r²SCAN predicts that Fe3Ir (space group Immm) has a formation energy of -0.16 eV per atom.

PET-OMat-S (machine-learned potential) predicts that tetragonal Gd3Co2Zn (space group P4/mmm) has a formation energy of -0.19 eV per atom.

r²SCAN predicts that Ca2Ni4AgSb3 (space group P-4m2) has a formation energy of -0.47 eV per atom.

MACE-MPA-0 (machine-learned potential) gives FePd3Au (space group Cmcm) a formation energy of -0.08 eV per atom.

PET-OMat-S (machine-learned potential) predicts that Fe10AlGa5 (space group Immm) has a formation energy of -0.12 eV per atom.

r²SCAN gives orthorhombic Ba2SrAg3In9 (space group Fmm2) a formation energy of -0.45 eV per atom.

SOGGA11 predicts that trigonal Cs2MoI6 (space group P-3m1) (remark: doubtful: it includes the strain energy of another functional's geometry) has a formation energy of -0.38 eV per atom.

GGA-PBEsol predicts that monoclinic Cu2InAlO4 (space group P2/m) has a formation energy of -1.61 eV per atom.

r²SCAN gives trigonal NaLiV2S4 (space group P-3m1) a formation energy of -1.29 eV per atom.

rev-vdW-DF2 predicts that trigonal TiRe2S4Se2 (space group P3m1) has a formation energy of -0.58 eV per atom.

RPA@r²SCAN predicts that tetragonal Co3GeO4 (space group I-42m) has a formation energy of -0.97 eV per atom.

rSCAN gives cubic SrNbSe3 (space group Pm-3m) a formation energy of -1.25 eV per atom.

SCAN+rVV10 gives tetragonal Ba2CdH6 (space group I4/mmm) a formation energy of -0.45 eV per atom.

MS-PBEl gives SrMg2Ag2 (space group I4/mmm) a formation energy of -0.27 eV per atom.

r²SCAN predicts that Hf3Ni4Zn2 (space group C2/m) has a formation energy of -0.37 eV per atom.

r²SCAN+rVV10 predicts that monoclinic CuTiS3 (space group P21/m) has a formation energy of -0.88 eV per atom.

LDA predicts that cubic BaCrF6 (space group Fm-3m) (remark: doubtful: it includes the strain energy of another functional's geometry) has a formation energy of -3.16 eV per atom.

r²SCAN predicts that monoclinic Ge2Te5 (space group C2/m) has a formation energy of 0.02 eV per atom.

PET-OMAD-S (machine-learned potential) gives orthorhombic Ga4N2AsSb (space group Pmm2) a formation energy of -0.05 eV per atom.

GGA-PBEsol gives tetragonal In2GaPSb2 (space group I-4m2) a formation energy of -0.10 eV per atom.

vdW-DF-C09 predicts that monoclinic C6H9InF3NO (space group P21/c) has a formation energy of -0.63 eV per atom.

r²SCAN predicts that Ti2MnPt2CoAl2 (space group P-4m2) (remark: doubtful: it includes the strain energy of another functional's geometry) has a formation energy of -0.80 eV per atom.

rVV10 predicts that monoclinic C26H16S2 (space group P2/c) has a formation energy of -0.06 eV per atom.

PET-OMat-S (machine-learned potential) gives monoclinic Ru2Pd8Ga (space group C2/m) a formation energy of -0.08 eV per atom.

BEEF-vdW predicts that monoclinic Ta5W3N6 (space group C2/m) has a formation energy of -0.53 eV per atom.

GGA-PBEsol gives MoCr8 (space group I4/mmm) a formation energy of 0.04 eV per atom.

GGA-PBEsol predicts that tetragonal SrLaCu2In12 (space group I4/mmm) has a formation energy of -0.18 eV per atom.

PET-OMat-S (machine-learned potential) gives tetragonal Hf4Pt4InGaSb2 (space group I-4) a formation energy of -0.93 eV per atom.

HSE predicts that Na2Li2SrP2 (space group R-3m) (remark: doubtful: it includes the strain energy of another functional's geometry) has a formation energy of -0.75 eV per atom.

LAK predicts that tetragonal SnSiAs2 (space group I-42d) (remark: doubtful: it includes the strain energy of another functional's geometry) has a formation energy of 0.21 eV per atom.

PET-OMAD-S (machine-learned potential) gives tetragonal Ir2PbB2 (space group I4/mmm) a formation energy of -0.02 eV per atom.

LDA predicts that H4Hg2As2BrCl (space group Pmm2) (remark: doubtful: it includes the strain energy of another functional's geometry) has a formation energy of -0.21 eV per atom.